orthorhombic Co$_{3}$PdPt$_{2}$ (Amm2) | PBEsol | crystal density: 14.47 g/cc | average nearest-neighbor distance: 2.569 Å | lattice parameter a: 4.246 Å | cell length b: 2.663 Å | c-axis length: 13.66 Å | avg. NN distance at the Pt site (12 neighbors): 2.634 Å
orthorhombic Gd$_{2}$NiZn$_{3}$ (Pmm2), +1.5% [010] uniaxial strain | r2SCAN | N(E) within ~0.2 eV of E$_{F}$: 0.667 states/eV per atom | spin polarization near the Fermi level: 13.23 % | max. atomic spin moment m$_{s}$: 6.910 μ_B
monoclinic In$_{3}$B$_{2}$Sb$_{3}$P$_{2}$ (C2/m) | PBEsol | formation energy: 0.23 eV/atom
tetragonal Sc$_{4}$SbS$_{3}$ (I4/mmm) | MACE-MPA-0 (machine-learned potential) (remark: without LO-TO splitting) | maximum zone-center phonon frequency (no LO-TO splitting): 340 cm-1